DFT (r2SCAN) run on PbY4Te3(100) (space group I4/mmm) (remark: on (100), next to Pb and Y) finished: H2 dissociation barrier relative to the adsorbed molecule at the r2SCAN level = 0.99 eV, ΔE‡_diss from H2(g) (r²SCAN) = 0.766 eV, TS energy for H2 bond scission calculated with the r2SCAN meta-GGA = 0.77 eV
DFT (r2SCAN) run on BaAg3Al2 (space group Cmcm) finished: mass per unit volume = 6.37 g cm⁻³, energy above the convex hull of competing phases = -15 meV atom⁻¹, cohesive energy = 3.26 eV per atom, D(E_F) = 0.45 per eV per atom
DFT (r2SCAN) run on La13Ga2(110) (space group P-1) finished: specific surface energy = 0.78 J m-2
DFT (r2SCAN) run on Ti4TaN4 (space group I4/m), element: O finished: mean binding energy of oxygen atoms in the host's interstices = 3.65 eV, volume increase of the O-filled structure relative to the unfilled host = 2.5 %
r2SCAN+D4 run on HfTa2Se6 (space group C2/m) finished: mass per unit volume = 7.98 g cm⁻³, energy above the convex hull of competing phases = 45 meV atom⁻¹, D(E_F) = 0.51 per eV per atom
r2SCAN+rVV10 run on calcium monofluoride (space group P4/nmm) finished: isolated-layer ionization energy IE (work function if metallic) = 3.90 eV, vacuum potential step across an isolated monolayer = 0.00 eV, calculated band gap increase from bulk to freestanding monolayer = 0.00 eV, areal magnetization of an isolated monolayer = 0 μB per nm², layer exfoliation energy = 101.5 meV Å⁻²
DFT (r2SCAN) run on TiW (space group Cmmm) (remark: the magnetic order is undecided) finished: maximum local moment m_max = 0.10 μB, volume magnetization μ_0M = 0.05 T, absolute DOS spin polarization at E_F = 3 %, energetic preference for ferromagnetism over the lowest-lying alternative ordering = 0.0 meV per magnetic atom
DFT (r2SCAN) run on Nb6OsPd(110) (space group I4/mmm) finished: specific surface energy = 2.37 J m-2
r2SCAN, against HSE06's band edges run on orthorhombic antiperovskite Ca3SiO (space group Pnma), cobalt interstitial finished: donor energy level below the bottom of the conduction band = 0.25 eV, deepest defect transition level, from the nearer of the VBM and CBM = 0.25 eV
DFT (r2SCAN) run on FeSn2 (space group Fddd) finished: shear modulus = 37 GPa, Young's modulus = 95 GPa
band alignment (HSE06, as a correction to r2SCAN) run on Ca2MoO4(010) (space group Pbca), against: GaN finished: barrier height for electron injection from GaN (HSE06) = 0.71 eV, valence-band discontinuity ΔE_v seen by holes from GaN (HSE06 hybrid functional) = -2.18 eV, HSE06 limiting barrier height for carriers from GaN = -2.18 eV
r2SCAN+rVV10 run on ordered PbSe0.25S0.75 (space group R-3m) finished: cell volume per atom = 26.9 Å³ per atom